At the DFT-PBE level, Y2Lu2O3S3 (Pm) (remark: doubtful: it includes the strain energy of another functional's geometry) shows a formation energy referenced to the Pm phases of Y4O3S3 and Lu4O3S3 of 1.454 meV atom⁻¹.